Simulation summary

ZrSrP2O8 in P-3, no. 147
functional: HISS+SOC
elastic modulus C13: 29.17 GPa
elastic modulus C33: 90.32 GPa
elastic modulus C44: 48.05 GPa
Poisson's ratio (Voigt–Reuss–Hill average): 0.258
aggregate compressional wave velocity VP: 6.066 km s⁻¹
transverse elastic wave velocity in the polycrystal: 3.467 km s⁻¹

ZrTa2Ru in P4mm
functional: PBEsol
elastic modulus C13: 142.8 GPa
elastic modulus C33: 254.2 GPa
elastic modulus C44: 96.65 GPa
free-carrier plasma energy averaged over all directions: 5.918 eV
ab-plane unscreened plasma frequency: 6.392 eV
ħω_p,c: 4.830 eV

CuCo2MnN in P4/mmm, no. 123
functional: PBEsol
elastic modulus C13: 123.9 GPa
elastic modulus C33: 305.8 GPa
elastic modulus C44: 78.72 GPa
largest local magnetic moment (spin contribution): 2.115 Bohr magnetons
Poisson's ratio (Voigt–Reuss–Hill average): 0.303
aggregate compressional wave velocity VP: 6.340 km s⁻¹

Al2PtTi in P4/mmm, no. 123
functional: PBEsol
elastic modulus C13: 134.8 GPa
elastic modulus C33: 179.3 GPa
elastic modulus C44: 111.6 GPa
ħω_p,c: 4.014 eV
direction-averaged resistivity scaling figure of merit (ρ0λ): 21.17 10⁻¹⁶ Ω m²
ρλ perpendicular to the c-axis: 23.05 10⁻¹⁶ Ω m²

SrBaK2Sb2 in P-4m2, no. 115
functional: PBEsol
elastic modulus C13: 13.05 GPa
elastic modulus C33: 38.77 GPa
elastic modulus C44: 9.08 GPa
Poisson's ratio (Voigt–Reuss–Hill average): 0.291
aggregate compressional wave velocity VP: 3.189 km s⁻¹
transverse elastic wave velocity in the polycrystal: 1.730 km s⁻¹

Ba2CuZn in R3m
functional: r2SCAN+D3(BJ)
elastic modulus C13: 8.28 GPa
elastic modulus C33: 20.47 GPa
elastic modulus C44: 3.39 GPa
Poisson's ratio (Voigt–Reuss–Hill average): 0.351
aggregate compressional wave velocity VP: 2.220 km s⁻¹
transverse elastic wave velocity in the polycrystal: 1.063 km s⁻¹

Cu2ZnBr4 in P-42m
functional: AM05
elastic modulus C13: 21.64 GPa
elastic modulus C33: 31.36 GPa
elastic modulus C44: 16.88 GPa
Poisson's ratio (Voigt–Reuss–Hill average): 0.316
aggregate compressional wave velocity VP: 2.837 km s⁻¹
transverse elastic wave velocity in the polycrystal: 1.472 km s⁻¹

Mg4Zn4S7Se in P3m1
functional: PBEsol
elastic modulus C13: 42.05 GPa
elastic modulus C33: 116.0 GPa
elastic modulus C44: 16.57 GPa
Poisson's ratio (Voigt–Reuss–Hill average): 0.345
aggregate compressional wave velocity VP: 5.403 km s⁻¹
transverse elastic wave velocity in the polycrystal: 2.630 km s⁻¹

SrAuZnGa in R3m
functional: HSE06
elastic modulus C13: 21.85 GPa
elastic modulus C33: 70.41 GPa
elastic modulus C44: 13.91 GPa
Poisson's ratio (Voigt–Reuss–Hill average): 0.302
aggregate compressional wave velocity VP: 3.372 km s⁻¹
transverse elastic wave velocity in the polycrystal: 1.796 km s⁻¹

VMnIn in I4mm
functional: PBEsol
elastic modulus C13: 126.9 GPa
elastic modulus C33: 210.8 GPa
elastic modulus C44: 87.21 GPa
Poisson's ratio (Voigt–Reuss–Hill average): 0.297
aggregate compressional wave velocity VP: 5.669 km s⁻¹
transverse elastic wave velocity in the polycrystal: 3.048 km s⁻¹

TiBaP2S8 in P-3, no. 147
functional: PBEsol
elastic modulus C13: 18.77 GPa
elastic modulus C33: 56.46 GPa
elastic modulus C44: 22.52 GPa
Poisson's ratio (Voigt–Reuss–Hill average): 0.214
aggregate compressional wave velocity VP: 4.647 km s⁻¹
transverse elastic wave velocity in the polycrystal: 2.802 km s⁻¹

Sr4OSe3 in R-3m
functional: PBEsol
elastic modulus C13: 34.26 GPa
elastic modulus C33: 87.36 GPa
elastic modulus C44: 40.24 GPa
Poisson's ratio (Voigt–Reuss–Hill average): 0.294
aggregate compressional wave velocity VP: 4.182 km s⁻¹
transverse elastic wave velocity in the polycrystal: 2.260 km s⁻¹

Sr2SCl2 in R-3m, no. 166
functional: LDA
elastic modulus C13: 29.71 GPa
elastic modulus C33: 49.42 GPa
elastic modulus C44: 20.19 GPa
Poisson's ratio (Voigt–Reuss–Hill average): 0.305

ScSi2NbO8 in I-4m2, no. 119
functional: r2SCAN
elastic modulus C13: 155.9 GPa
elastic modulus C33: 492.1 GPa
elastic modulus C44: 113.5 GPa
Poisson's ratio (Voigt–Reuss–Hill average): 0.290
aggregate compressional wave velocity VP: 9.467 km s⁻¹
transverse elastic wave velocity in the polycrystal: 5.149 km s⁻¹

Al2CuMo in P4/mmm, no. 123
functional: HISS
elastic modulus C13: 105.9 GPa
elastic modulus C33: 278.0 GPa
elastic modulus C44: 109.2 GPa
largest local magnetic moment (spin contribution): 0.696 Bohr magnetons
Poisson's ratio (Voigt–Reuss–Hill average): 0.236
aggregate compressional wave velocity VP: 6.863 km s⁻¹

GaNiTa in P-6m2, no. 187
functional: PBEsol
elastic modulus C13: 128.8 GPa
elastic modulus C33: 310.3 GPa
elastic modulus C44: 89.39 GPa
Poisson's ratio (Voigt–Reuss–Hill average): 0.296
aggregate compressional wave velocity VP: 5.166 km s⁻¹
transverse elastic wave velocity in the polycrystal: 2.781 km s⁻¹

InGa2AlSb4 in I-4
functional: r2SCAN
elastic modulus C13: 37.15 GPa
elastic modulus C33: 79.12 GPa
elastic modulus C44: 38.62 GPa
Poisson's ratio (Voigt–Reuss–Hill average): 0.252
Vickers hardness (empirical model): 4.616 GPa
aggregate compressional wave velocity VP: 4.202 km s⁻¹

Zn4SeSPo2 in I-4
functional: PBEsol
elastic modulus C13: 45.28 GPa
elastic modulus C33: 74.54 GPa
elastic modulus C44: 33.99 GPa
Poisson's ratio (Voigt–Reuss–Hill average): 0.308
aggregate compressional wave velocity VP: 3.668 km s⁻¹
transverse elastic wave velocity in the polycrystal: 1.931 km s⁻¹

PtCo3Fe2 in P4mm, no. 99
functional: PBEsol
remark: doubtful: it relaxed to a cell whose proportions differ from the given one's by over 8%
elastic modulus C13: 204.5 GPa
elastic modulus C33: 266.4 GPa
elastic modulus C44: 143.8 GPa
largest local magnetic moment (spin contribution): 2.738 Bohr magnetons
Poisson's ratio (Voigt–Reuss–Hill average): 0.323
aggregate compressional wave velocity VP: 5.509 km s⁻¹

Mg4ZnSe2Te3 in I-4m2, no. 119
functional: PBEsol
elastic modulus C13: 36.72 GPa
elastic modulus C33: 53.58 GPa
elastic modulus C44: 20.19 GPa
Poisson's ratio (Voigt–Reuss–Hill average): 0.345
aggregate compressional wave velocity VP: 3.961 km s⁻¹
transverse elastic wave velocity in the polycrystal: 1.927 km s⁻¹

BaLa2ZrO6 in R3
functional: r2SCAN
elastic modulus C13: 66.47 GPa
elastic modulus C33: 110.1 GPa
elastic modulus C44: 34.88 GPa
Poisson's ratio (Voigt–Reuss–Hill average): 0.337
aggregate compressional wave velocity VP: 5.161 km s⁻¹
transverse elastic wave velocity in the polycrystal: 2.557 km s⁻¹

TiHfN2S in I4mm, no. 107
functional: PBEsol
elastic modulus C13: 102.2 GPa
elastic modulus C33: 234.0 GPa
elastic modulus C44: 4.39 GPa
Poisson's ratio (Voigt–Reuss–Hill average): 0.410

Zr2La2O5Te2 in I4/mmm, no. 139
functional: PBEsol
elastic modulus C13: 54.71 GPa
elastic modulus C33: 73.92 GPa
elastic modulus C44: 32.78 GPa
Poisson's ratio (Voigt–Reuss–Hill average): 0.266
aggregate compressional wave velocity VP: 4.763 km s⁻¹
transverse elastic wave velocity in the polycrystal: 2.688 km s⁻¹

MoWO4 in R3m, no. 160
functional: rVV10
elastic modulus C13: 14.87 GPa
elastic modulus C33: 65.06 GPa
elastic modulus C44: 13.30 GPa
Poisson's ratio (Voigt–Reuss–Hill average): 0.267

Mn2LaO6 in P-31m, no. 162
functional: PBEsol
elastic modulus C13: 104.5 GPa
elastic modulus C33: 196.2 GPa
elastic modulus C44: 46.77 GPa
largest local magnetic moment (spin contribution): 2.056 Bohr magnetons
Poisson's ratio (Voigt–Reuss–Hill average): 0.355
aggregate compressional wave velocity VP: 6.449 km s⁻¹

CaSrSbI in R3m, no. 160
functional: PBEsol
elastic modulus C13: 16.40 GPa
elastic modulus C33: 35.62 GPa
elastic modulus C44: 14.75 GPa
Poisson's ratio (Voigt–Reuss–Hill average): 0.262
aggregate compressional wave velocity VP: 3.228 km s⁻¹
transverse elastic wave velocity in the polycrystal: 1.833 km s⁻¹

CuAg3 in I4/mmm, no. 139
functional: PBEsol
elastic modulus C13: 114.2 GPa
elastic modulus C33: 155.4 GPa
elastic modulus C44: 54.59 GPa
free-carrier plasma energy averaged over all directions: 8.927 eV
ab-plane unscreened plasma frequency: 8.851 eV
ħω_p,c: 9.076 eV

Cs2RuClBr5 in I4mm
functional: PBEsol
elastic modulus C13: 8.83 GPa
elastic modulus C33: 18.05 GPa
elastic modulus C44: 7.72 GPa
largest local magnetic moment (spin contribution): 1.297 Bohr magnetons
Poisson's ratio (Voigt–Reuss–Hill average): 0.277
aggregate compressional wave velocity VP: 2.082 km s⁻¹

KYSSe in R3m
functional: PBEsol
elastic modulus C13: 24.06 GPa
elastic modulus C33: 70.42 GPa
elastic modulus C44: 26.80 GPa
Poisson's ratio (Voigt–Reuss–Hill average): 0.237
aggregate compressional wave velocity VP: 4.618 km s⁻¹
transverse elastic wave velocity in the polycrystal: 2.710 km s⁻¹

SrLiBi in P63/mmc
functional: PBEsol
elastic modulus C13: 18.59 GPa
elastic modulus C33: 43.48 GPa
elastic modulus C44: 28.69 GPa
Poisson's ratio (Voigt–Reuss–Hill average): 0.176
aggregate compressional wave velocity VP: 3.386 km s⁻¹
transverse elastic wave velocity in the polycrystal: 2.123 km s⁻¹

Ag3TaSSe3 in R3m
functional: rev-vdW-DF2
elastic modulus C13: 18.27 GPa
elastic modulus C33: 32.18 GPa
elastic modulus C44: 13.65 GPa
Poisson's ratio (Voigt–Reuss–Hill average): 0.318
aggregate compressional wave velocity VP: 2.481 km s⁻¹
transverse elastic wave velocity in the polycrystal: 1.281 km s⁻¹

InSb2O4Br in P4/mmm
functional: HSE06
elastic modulus C13: 35.33 GPa
elastic modulus C33: 89.11 GPa
elastic modulus C44: 22.06 GPa
Poisson's ratio (Voigt–Reuss–Hill average): 0.289
aggregate compressional wave velocity VP: 4.548 km s⁻¹
transverse elastic wave velocity in the polycrystal: 2.478 km s⁻¹